DFT results

When N-decorated O vacancy near the interface of amorphous La₂O₃ on amorphous HfO₂ (0.5 Å into the amorphous HfO2 from interface 1) is calculated with HISS (remark: one site in one model; not checked against measurements), the binding energy (positive if bound) relative to a free N atom (charge 0 before and after) is 5.93 eV, the binding energy (positive if bound) relative to a free N atom (charge -1 before and after) is 8.75 eV and the binding energy (positive if bound) relative to a free N atom (Fermi level at the CBM of amorphous La2O3) is 8.40 eV.

When N-decorated O vacancy near the interface of amorphous HfO₂ on amorphous In₂O₃ (2.0 Å into the amorphous HfO2 from interface 1) is calculated with HISS (remark: one site in one model; a lower state of another sort isn't counted; a lower structure may be missing; the passivant doesn't stay bonded at the defect; includes a wider rearrangement of the stack; not checked against measurements), the binding energy (positive if bound) relative to a free N atom (Fermi level at the VBM of amorphous In2O3) is 9.08 eV.

When an O-vacancy–N complex near the interface of non-crystalline Al₂O₃ on ZnO(11-20) (0.5 Å into the ZnO from interface 1) is calculated with HSE06 (remark: one site in one model; not checked against measurements), the binding energy (positive if bound) relative to a free N atom (charge +2 before and after) is 1.94 eV, the binding energy (positive if bound) relative to a free N atom (charge +1 before and after) is 3.49 eV, the binding energy (positive if bound) relative to a free N atom (charge 0 before and after) is 4.41 eV, the binding energy (positive if bound) relative to a free N atom (Fermi level at mid-gap of ZnO) is 2.91 eV and the binding energy (positive if bound) relative to a free N atom (Fermi level at the CBM of ZnO) is 5.90 eV.

We ran HSE06 on a V_O–N complex near the m-HfO₂(001)/a-SiO₂ interface (0.5 Å into the monoclinic HfO2 from interface 2) (remark: one site in one model; includes a wider rearrangement of the stack; not checked against measurements) and found that its binding energy (positive if bound) relative to a free N atom (charge +2 before and after) is 1.30 eV, its binding energy (positive if bound) relative to a free N atom (charge +1 before and after) is 3.55 eV, its binding energy (positive if bound) relative to a free N atom (Fermi level at the VBM of monoclinic HfO2) is 1.30 eV and its binding energy (positive if bound) relative to a free N atom (Fermi level at mid-gap of monoclinic HfO2) is 5.69 eV.

When N-decorated O vacancy near the interface of amorphous La₂O₃ on amorphous SiO₂ (0.5 Å into the amorphous La2O3 from interface 1) is calculated with r2SCAN (remark: one site in one model; not checked against measurements), the binding energy (positive if bound) relative to a free N atom (charge +1 before and after) is 4.97 eV, the binding energy (positive if bound) relative to a free N atom (charge 0 before and after) is 5.07 eV, the binding energy (positive if bound) relative to a free N atom (Fermi level at mid-gap of amorphous La2O3) is 5.90 eV and the binding energy (positive if bound) relative to a free N atom (Fermi level at the CBM of amorphous La2O3) is 7.77 eV.

We ran r2SCAN on N-decorated O vacancy near the interface of amorphous HfO₂ on amorphous InGaZn₄O₇ (1.8 Å into the amorphous InGaZn4O7 from interface 1) (remark: one site in one model; a lower structure may be missing; the defect moves or rebonds away from this site; includes a wider rearrangement of the stack; not checked against measurements) and found that its binding energy (positive if bound) relative to a free N atom (Fermi level at the VBM of amorphous InGaZn4O7) is 4.55 eV and its binding energy (positive if bound) relative to a free N atom (Fermi level at mid-gap of amorphous InGaZn4O7) is 2.86 eV.

We ran HSE06 on an O vacancy with added N near the interface of amorphous SiO2 on amorphous InGaZnO4 (1.2 Å into the amorphous InGaZnO4 from interface 2) (remark: one site in one model; includes a wider rearrangement of the stack; a lower structure may be missing; an unsure charge correction; not checked against measurements) and found that its binding energy (positive if bound) relative to a free N atom (Fermi level at the VBM of amorphous InGaZnO4) is 8.29 eV and its binding energy (positive if bound) relative to a free N atom (Fermi level at mid-gap of amorphous InGaZnO4) is 4.36 eV.